Crystal; Symmetry; Case; Theory; Workfunction [eV]
(001)-oriented CuSi surface; Immm, #71; -; r2SCAN meta-GGA; 3.99
Ba2Zn3In5; Ibam; (211) surface; r2SCAN meta-GGA; 3.47
(111)-oriented N₂WY surface; Pnma, #62; -; r2SCAN+rVV10; 3.58
(116)-oriented Ge₃Pt₇Sr₂Zr surface; I4̄m2, #119; -; r2SCAN meta-GGA; 4.07
(100)-oriented AgTe₃ surface; Im3̄m, #229; -; r2SCAN meta-GGA; 4.61
(321)-oriented GeTiV₆ surface; Pm3̄, #200; -; r2SCAN meta-GGA; 3.75
(311̄)-oriented Sn₂Ti₅ surface; C2/m, #12; -; r2SCAN meta-GGA; 4.17
(110)-oriented Ir₅Pt₄ surface; I4/mmm, #139; -; r2SCAN meta-GGA; 5.65